Simulation summary

Calculations on the gas-phase ligand exchange Ti(N(CH3)2)3Cp + AlCl3 → Ti(N(CH3)2)3Cl + AlCpCl2 with ωB97X-D3(BJ) yield a bond length r(Ti–C) (reactant 1, reacting bond) of 2.39 Å, a Ti–C Mayer bond order in the first reactant (reacting bond) of 1.74, a Ti Hirshfeld charge (first reactant) of 0.44 e, a separation between the Al and Cl atoms of the second reactant's reacting bond of 2.07 Å, a Mayer bond order in reactant 2 of the Al–Cl bond involved in the reaction of 1.27 and a q_Hirshfeld(Al) in reactant 2 of 0.54 e.

Calculations on a C atom (in a molecule with no bond to the surface; bonded to 3 H and C; one of 4 alike) of intact adsorbed SiH3(NiPr2) on amorphous InGaZnO4 surface with OH at an areal density of 6.9 nm⁻² (coverage 0.86 × 10¹⁴ cm⁻²) with r2SCAN+rVV10 (remark: one small patch, and a learned potential made the glass; the surface is metastable, as it has a lower form) yield a C–H bond length of 1.09 Å, a C–C bond length of 1.52 Å and a height relative to the topmost heavy atom of the surface before adsorption of 2.1 Å.

With r2SCAN ΔSCF on r2SCAN+rVV10 geometries, we obtain for an N atom (in C12H29N3Ta; bonded to 2 C and Ta; one of 2 alike) of the adsorbed product of the step O-H* + Ta(NtBu)(NEt2)3 → O-Ta(NtBu)(NEt2)2* + HNEt2 on amorphous HfO2 with 6.7 OH per nm² (coverage 0.84 per nm²) (remark: not checked against measurements; one small patch, and a learned potential made the glass; the product may have lower forms) a core-level nitrogen 1s binding-energy shift relative to N bonded to 2 C and Ta in gaseous Ta(NtBu)(NEt2)3 of -1.03 eV, an initial-state part of the N 1s shift (relative to N bonded to 2 C and Ta in gaseous Ta(NtBu)(NEt2)3) of -0.38 eV and a final-state (screening) part of the N 1s shift (relative to N bonded to 2 C and Ta in gaseous Ta(NtBu)(NEt2)3) of -0.65 eV.

With ωB97X-D3(BJ), we obtain for the transition state of the gas-phase ligand exchange Ir(acac)(CO)2 + TiCl4 → IrCl(CO)2 + Ti(acac)Cl3 (singlet path, step 1 of 2; acac: acetylacetonate) an imaginary frequency ν‡ (absolute value) of 72 1/cm and a q_Hirshfeld (first reactant fragment) of 0.17 e.

Calculations on the etch step *TaO + *F → TaOF(g) (the Ta is an adatom, and takes F from the terrace) on Ta(110) bearing 3.3 terrace F per nm² (periodic surface cell, 1.23 nm² in area) with r2SCAN+rVV10 (remark: not checked against measurements; a higher saddle may lie on the way) yield an activation barrier of 0.61 eV, an Ea,rev (from the adsorbed products) of 0.84 eV and an effective barrier including desorption, defined as the largest rise from any state to a later state of 5.78 eV.

With r2SCAN, we obtain for an In atom (bonded to 5 O; 3.57 Å from the defect) at an O vacancy holding two H (charge +2; as one H on metal and a hydroxyl; the missing O was bonded to 2 Ga; nearest metals Ga at 1.8 Å, Ga at 2.0 Å, Ga at 2.7 Å, In at 3.3 Å and In at 3.5 Å) in amorphous In-Ga mixed oxide with a molar In-to-Ga ratio of 1:2 (remark: not checked against measurements; a learned potential made the glass; without the cell's charged background, about 0.2 eV higher per unit of positive charge; with the core hole its sign may differ) an In 1s BE shift (initial state only) vs. mean In BE of the defect-free film of 0.69 eV and a defect-induced initial-state shift in the In 1s binding energy of the same atom of 0.06 eV.

Calculations on Ca migration by the vacancy mechanism in Pd2Si (space group P-62m) (on Pd's site, paired with a vacancy of Pd) with r2SCAN (remark: not checked against measurements; the host rearranges differently round the pair and the lone vacancy) yield a solute–vacancy binding energy (positive = attractive) of 0.33 eV.

With PBEsol ΔSCF on r2SCAN+rVV10 geometries, we obtain for a Cl atom (bonded to Mo) of intact adsorbed MoOCl4 on bare C54-TiSi2(001) (coverage 0.64 per nm²) (remark: not checked against measurements; the thin slab distorts; the surface is metastable, as it has a lower form; partly dissociated, with a bond stretched by over 18%; at best metastable, as a reacted form is lower; a charge-transfer final state, so the main line may lie higher) a Cl 2p3/2 binding energy shift relative to Cl bonded to Mo in gas-phase MoOCl4 (work function of the adsorbate-free surface added) of -4.79 eV.

With HSE06 on r2SCAN geometries, we obtain for an O atom (bonded to 4 Zn; 3.35 Å from the defect) at interstitial H (charge +1; as a hydroxyl; nearest metals Zn at 2.3 Å, Zn at 2.5 Å, Ga at 2.6 Å, Zn at 2.8 Å and Ga at 2.9 Å) in amorphous Ga-Zn mixed oxide with a molar Ga-to-Zn ratio of 1:2 (remark: such values missed their lab check; a learned potential made the glass; includes a lasting rearrangement of the glass) a ¹⁷O QCC (C_Q) of 2.41 MHz.

Calculations on a surface O atom (bonded to 3 Zr, and to B of the adsorbate; 0.8 Å below the adsorbate-free surface's top heavy atom) beside intact adsorbed BCl3 on hydroxylated monoclinic ZrO2(-111) surface (4.5 bridging OH/nm²) (coverage 0.75 × 10¹⁴ cm⁻²) with r2SCAN ΔSCF on r2SCAN+rVV10 geometries (remark: its lab check passed, but had no case like this; a bond of the surface opens) yield an O 1s binding energy (referenced to the vacuum level of the adsorbate-free surface, calibrated to one measured line) of 536.31 eV, a ΔEB(O 1s) relative to the substrate line of 1.65 eV, an O 1s CLS in the initial-state approximation, relative to the substrate peak of 1.03 eV and an O 1s XPS shift due to final-state effects, measured from the substrate's own peak of 0.62 eV.

With RPBE, we obtain for diffusion of the pair of substitutional Ni and a vacancy on Al sites along the (112)[1-10] symmetric tilt grain boundary in θ-CuAl2 (remark: not checked against measurements; the defect's lowest form includes an antisite, and might come apart; a path might leave an antisite behind; a lower path may exist) an Em along [1-10] of 1.42 eV, an Em along [11-1] of 1.42 eV, a migration barrier along the easiest direction, referenced to bulk of 0.63 eV and a migration barrier in the easiest direction minus the bulk's, plus the segregation energy of -1.37 eV.

With rev-vdW-DF2 with HSE06 band edges, we obtain for the palladium interstitial in 1T-HfS2 (atoms exchanged with reservoirs of the pure elements) (remark: a lower state may be missing; not checked against measurements) a formation energy with the Fermi level at midgap of 0.09 eV and a most stable charge state with the Fermi level at midgap of 0.00 e.

Calculations on one impact of a neutral 25 eV Ar atom on bare a-Al2O3 surface (0 K slab, normal-incidence trajectory whose line lies 0.79 Å from O 0.6 Å under the top and 0.88 Å from Al 1.2 Å under the top, taken at the projectile's force maximum) with r2SCAN (remark: not checked against measurements; one trajectory, not a mean; a learned potential made the glass) yield a potential energy relative to the slab at rest and the projectile at infinity of 13.51 eV.

With r2SCAN+rVV10, we obtain for the band of the umbrella of CH3 bonded to Ge (one mode per cell) at the reacting site before the step CH3* + H* → CH4(g) (at two bonded surface atoms (Ge-CH3 and Ge-H)) on otherwise hydrogen-covered silicon (110) face (computational cell 1.3 nm² in area) (remark: not checked against measurements) an infrared intensity per cell for polarization perpendicular to the surface of 1.4 km/mol.

Calculations on the reaction OCFO* → CO2* + F* on Ir(100) with RPBE//rev-vdW-DF2 (remark: the saddle is mainly another motion than the bond's breaking) yield a transition-state energy relative to the adsorbed reactant of 0.88 eV.

Calculations on fluorine incorporated on the oxygen sublattice paired with boron incorporated on the silicon sublattice in sinoite (Si2N2O) (charge -1, spin 1/2, about C1 symmetry, nucleus: N with 3 Si at 1.69 to 1.91 Å, 1.91 Å from the atom with the most spin) with HSE06 (remark: this charge is never the stable one) yield a net p-electron spin within the atom's projector augmented-wave sphere of 0.058 electrons.

Calculations on a Zn atom (bonded to 4 O at 1.92 to 2.08 Å) in a-InGaZnO (In:Ga:Zn = 1:1:4) (pristine, quenched model 6) with HSE06 on r2SCAN geometries (remark: such values missed their lab check; a learned potential made the glass) yield a QCC C_Q for Zn-67 of 21.4 MHz.

Calculations on the recoil ejection of H2O from the surface of 9.7 nm⁻² geminal-silanol α-quartz SiO2(0001) modified by 0.7 nm⁻² HF (non-covalently held H2O, kicked as one body along the outward surface normal, O depth 0.68 Å from the topmost atom, 1.44 nm² cell, 0 K) with RPBE on r2SCAN geometries (remark: not checked against measurements) yield a frozen-geometry removal energy E_rem of neutral H2O of 0.45 eV.

With r2SCAN, we obtain for lead incorporated on the beryllium sublattice in alpha-BeO a μ_Pb in the PAW sphere at defect charge state q = +1 of 0.22 Bohr magnetons and a μ_Pb in the PAW sphere at defect charge state q = -1 of 0.29 Bohr magnetons.

With r2SCAN, we obtain for the Ni_Cu–F_Cu defect pair in Cu (space group Fm-3m, #225) (108-site cell, d = 3.99 Å (sites 3.57 Å apart), no host neighbours in common) a local magnetic moment on Ni of 0.00 Bohr magnetons and a local magnetic moment on F of 0.00 Bohr magnetons.

Calculations on an O atom (of a hydroxyl; neighbours Zn at 1.97 Å (which has 5 O), Zn at 2.16 Å (4 O), In at 2.22 Å (6 O); H at 0.984 Å; 0.98 Å from the defect) at interstitial H (charge +1; as a hydroxyl; nearest metals Zn at 2.4 Å, In at 2.5 Å, Zn at 2.5 Å, Ga at 2.6 Å and Zn at 2.7 Å) in a-InGaZnO (In:Ga:Zn = 3:2:1) (1 eV line broadening, absolute energy scale set by the measured peak of ZnO) with r2SCAN with half a core hole (remark: not checked against measurements; a learned potential made the glass) yield a peak photoabsorption cross section in the single-peaked O K-edge spectrum of 1.44 Mb.

With rev-vdW-DF2, we obtain for the Al(CH3CH(CH2)CH3)2Cp adsorbate on the (110) face of RuAl terminated by aluminum and ruthenium (remark: an adsorbate's ring lies on the surface, and has nearly left its metal) a ΔE_ZPE upon adsorption of -0.13 eV, a ΔΦ upon adsorption (1 adsorbate per 1.77 nm²) of -0.71 eV and a largest harmonic frequency of the adsorbed species of 3081 1/cm.

With HSE06-D3(BJ)//r2SCAN+rVV10, we obtain for the reaction Hf* + 4 F* + C2H6(g) → Hf vacancy + HfF3(C2H5)(g) + HF(g) at a top Hf atom (originally bonded to 6 F; already out on the surface, 6.3 Å from its lattice site) on fluorinated m-HfO2(-111) with 18.3 F/nm² (reconstructed surface, 1.31 nm² cell) (remark: r2SCAN+rVV10 missed its lab check on which materials etch; the surface has many rebuilt forms, and lower ones may exist; the surface is metastable, as it has a lower form) an overall reaction energy per removed atom of 4.70 eV.

Calculations on a Zn atom (bonded to 3 O; 3.61 Å from the defect) at an O vacancy with one H 3.6 Å away (charge -1; as H on metal; the missing O was bonded to 3 In and 1 Ga; the metals nearest to the vacant site are Zn at 1.5 Å, Ga at 1.6 Å, In at 2.5 Å, Zn at 2.8 Å and Zn at 3.5 Å) in a-InGaZnO (In:Ga:Zn = 3:1:2) with LAK on r2SCAN geometries (remark: such values missed their lab check; a learned potential made the glass; it may ionize in a larger cell; metals trap two of the electrons, and in HSE06 such forms are almost never as stable as charge +1) yield a QCC C_Q for Zn-67 of 50.4 MHz.

With harmonic transition-state theory on optB88-vdW//rev-vdW-DF2, we obtain for the reaction Ta((CH3)3CN)(N(CH3)2)3(NH3)* → Ta((CH3)3CN)(HN(CH3)2)(N(CH3)2)2(NH2)* on N-terminated ε-TaN(10-11) (remark: the same calculation in rev-vdW-DF2 missed its lab check on barriers; a pose with a barely broken bond is lower; further bonds break past the saddle) a base-10 logarithm of the forward reaction rate constant in s⁻¹ at 200 °C of 4.4, a base-10 logarithm of the forward reaction rate constant in s⁻¹ at 300 °C of 6.1 and a base-10 logarithm of the forward reaction rate constant in s⁻¹ at 400 °C of 7.3.

Calculations on an H atom (neighbours Zn at 1.74 Å (which has 3 O), In at 1.93 Å (5 O); nearest O at 2.46 and 2.49 Å) at an O vacancy holding one H (charge 0; as H on metal; the missing O was bonded to 2 In and 1 Zn; nearest metals In at 1.9 Å, Zn at 2.0 Å, In at 2.5 Å, Ga at 3.3 Å and In at 3.5 Å) in amorphous In-Ga-Zn oxide (In:Ga:Zn = 3:1:1) with LAK on r2SCAN geometries (remark: a learned potential made the glass; it may ionize in a larger cell; this form is never the stable one in HSE06) yield an integrated s spin density within the atom's PAW sphere of 0.020 electrons.

Calculations on Ni3Sn4 (space group C2/m) (Ni3Sn4-type structure, axes b < c < a, β = 105°, in tension along [001], other stresses relaxed) with r2SCAN yield a dilatation at 11.2% applied strain in tension of 3.8 % and a dilatation at 12.5% applied strain in tension of 5.2 %.

Calculations on the band of the symmetric Mo-Cl stretch of Cl bonded to Mo and Ru (one mode per cell) at the reacting site after the step MoCl3* → MoCl2* + Cl* (earlier: MoCl5 dissociates at its bond to Cl, then the fragment gives Cl to the face) on adsorbate-free Ru(0001) (computational cell 1.0 nm² in area) with r2SCAN+rVV10 (remark: other bonds also changed, which the equation doesn't show; the product may have lower forms) yield a mean bond distance of the stretching bonds of 2.352 Å, an axial component of the bond's Cartesian interatomic force constant of 8.3 eV/Å² and a fraction of the band's vibrational character from the assigned motion of 58 %.

With DD-PBE0 on HSE06 geometries, we obtain for gallium incorporated on the indium sublattice paired with aluminum incorporated on the indium sublattice in bixbyite In2O3 (charge +1, spin 1/2, on the In site with 6 O at a mean 2.18 Å and the In site with 6 O at a mean 2.19 Å, about C1 symmetry, nucleus: In with 6 O at 2.12 to 2.22 Å, 2.22 Å from the atom with the most spin) (remark: the isotropic part lacks core polarization) a ¹¹⁵In isotropic hyperfine constant of -101 MHz and a ¹¹⁵In anisotropic HF coupling A_aniso (A∥ = A_iso + 2A_aniso) of -2.79 MHz.

With r2SCAN+rVV10, we obtain for the band of the wag of NH2 bonded to Hf and Si (the 2nd highest in wavenumber of 3 such; one mode per cell) at the reacting site before the step N-HfCl3* + N2H4 → N-HfCl2(NHNH2)* + HCl (earlier: HfCl4 binds at N-H and loses Cl as HCl) on β-phase Si3N4 (0001) surface with areal densities of 6.0 NH2/nm² and 6.0 NH/nm² (computational cell 1.5 nm² in area) (remark: not checked against measurements) an infrared intensity per cell for polarization perpendicular to the surface of 33 km/mol.

Calculations on the copper interstitial in IrSi (space group Pnma, #62) with RPBE on r2SCAN geometries (remark: not checked against measurements) yield a dissolution energy of Cu, referenced to bulk Cu of 1.61 eV.

Calculations on B1 SrO with 2 substitutional Ba on the Sr sublattice per 16-formula-unit supercell (one quasi-random cell, stress-free, space group Fmmm, pseudocubic axes a ≤ b ≤ c, single domain at 0 K and fixed strain) with LDA (remark: the same calculation in r2SCAN+rVV10 missed its lab check) yield a Tr(ε_static)/3 of 22.6, a static k-value in the a direction of 22.5, a static εr along b of 22.5 and a total (ionic + electronic) dielectric constant in the c direction of 23.0.